crystal & space group & case & functional & remark & substitutional energy [eV] \\
\hline
tetragonal Ta$_2$HfC$_3$ & No. 139 & boron on the carbon site (next to 4 Hf and 2 Ta), 1 in 15 & r2SCAN+D3(BJ) & - & 0.85 \\
PdZnAl4 & I222 & Ga substituting for Zn, under -1.2% of biaxial strain in the (100) plane, 1 in 4 & AM05 & doubtful: it includes the strain energy of another functional's geometry & 0.08 \\